Simulation summary

Task: estimate the HSE06 result for monoclinic Mg₅CaSe₆ (#12).
Answer: theoretical E_g (direct) 3.390 eV

Task: estimate the r2SCAN+rVV10 result for tetragonal AgScY₂(110) (#123) (film thickness 9.9 Å).
Answer: work function 3.04 eV

Q: What does PBEsol give for a neutral In-on-P antisite (site 1 of 3) in In5AlP4Sb2 (Pmm2) (24-atom cell) (remark: doubtful)?
A: The net magnetic moment of the simulation cell (spin only) is 0.321 μ_B and the largest single-site spin moment (m_max) is 0.037 μ_B.

Q: What does PBEsol give for a Li_Ag center in orthorhombic In₅Ag₂Ca (#71) (1 out of 6)?
A: The near-Fermi-level density of states (DOS, window half-width ≈ 0.4 eV) is 0.321 states/eV per atom.